DFT results

At the r2SCAN level, In incorporated on the Ir sublattice (site 2 of 2) in Al16Ir7Ti6 [Fm-3m, No. 225] (1 in 7) shows a density of states within about 0.4 eV of the Fermi level of 0.316 states/eV per atom.
According to TASK, the LiSeAsS (010) surface [Cm, No. 8] (10.6 Å film) has an electron affinity of 3.86 eV.
At the PBEsol level, the Nb2Ta2C3 (10-11) surface [R-3m, No. 166] (10.7 Å film) (remark: doubtful: the cells may differ in a second way, such as a distortion that only some of them made, so their differences needn't come from the stated change) shows a density of states within about 0.2 eV of the Fermi level of 0.422 states/eV per atom.
At the TASK level, a neutral K-site vacancy in Cd2Mg2KAs3 [R-3m, No. 166] (32-atom cell) shows a calculated widest gap near the Fermi level of 1.398 eV and a calculated gap between filled and empty levels of 0.000 eV.
At the HSE06 level, the (010) surface of Ta3Mo [P21/m] (9.2 Å film) (remark: doubtful: it includes the strain energy of another functional's geometry) shows a surface energy of 2.75 J/m2.
According to r2SCAN+SOC, In incorporated on the Al sublattice (site 2 of 4) in Al4Pt2WTi [Pmm2, No. 25] (1 in 16) (remark: doubtful: it includes the strain energy of another functional's geometry) has a substitution energy of 1.35 eV.
At the vdW-DF-cx level, a two-dimensional (2D) nanosheet of Nb2CuSe6 [C2/m, No. 12] (1 layer) shows a work function of 5.18 eV.
At the PET-OMat-S (machine-learned potential) level, the VK2Br6 (111) surface [Fm-3m, No. 225] (11.7 Å film) shows a surface energy of 0.03 J/m2.
At the r2SCAN+D3(BJ) level, Bi substituting for Se (site 1 of 3) in Hf2Ti2S5Se3 [Pm] (1 in 6) shows a lattice constant a of 6.179 Å, a lattice constant b of 3.546 Å, a lattice constant c of 12.19 Å, a mean distance from the doped site to its 3 nearest neighbours of 3.023 Å and a change in volume per atom of 1.929 %.
According to PBEsol, the (110) surface of SrCa2Al [P4/mmm] (5.3 Å film) has a density of states within about 0.2 eV of the Fermi level of 1.034 states/eV per atom.
According to PBEsol, the (001) surface of Ca2AgN [Cmcm] (7.3 Å film) (remark: doubtful) has a work function of 2.72 eV.
According to r2SCAN, a thin (110)-oriented layer of La2AsSb (about 9 Å thick ({100} on the underlying cubic axes)) has a density of states within about 0.2 eV of the Fermi level of 0.060 states/eV per atom.
At the PBEsol level, the (110) surface of Pd2NiAu [P4/mmm] (5.9 Å film) shows a work function of 5.20 eV.
At the optB88-vdW level, the SnCdK2S4 (001) surface [I-42m, No. 121] (13.4 Å film) shows a calculated smallest direct gap of 0.312 eV.
According to r2SCAN, the HfPo (10-10) surface [P63/mmc, No. 194] (9.6 Å film) has a calculated band gap of 0.00 eV.
According to r2SCAN, Cu incorporated on the Rh sublattice (site 1 of 4) in ZnRh9Mg2 [P4/mmm, No. 123] (1 in 36) has a substitution energy of 0.11 eV.
At the HSE06 level, the PtTa5 (010) surface [Cmmm, No. 65] (6.7 Å film) (remark: doubtful: it includes the strain energy of another functional's geometry) shows a surface energy of 3.23 J/m2.
According to PBEsol, HgMgSe2 [P1, No. 1] has a calculated widest gap near the Fermi level of 0.839 eV and a calculated gap between filled and empty levels of 0.839 eV.
According to PBEsol, Sr12Si3GeO4 [Pm, No. 6] has a volume of 25.1 Å³/atom.
At the LDA level, neutral interstitial Au in Zn4Ag4Au5 [P-1, No. 2] (26-atom cell) (remark: doubtful: the cell, or its vacuum, may be too small for this result) shows a density of states within about 0.4 eV of the Fermi level of 0.254 states/eV per atom.
According to HSE06, the NbZr2Si2 (100) surface [P4/mbm, No. 127] (10.3 Å film) has a work function of 3.61 eV.
At the HSE06 level, Se substituting for O (site 1 of 5) in BaMgTe2O7 [Ama2] (1 in 28) shows a substitution energy of 2.86 eV.
According to r2SCAN, Cr incorporated on the Mo sublattice in MoSr2O5 [C2/m, No. 12] (1 in 4) has a lattice constant a of 12.51 Å, a lattice constant b of 6.300 Å, a lattice constant c of 7.070 Å, a mean distance from the doped site to its 4 nearest neighbours of 1.647 Å and a change in volume per atom of -1.322 %.
At the r2SCAN level, Ge7Si3C4 [Cm] shows a density of states within about 0.4 eV of the Fermi level of 0.136 states/eV per atom.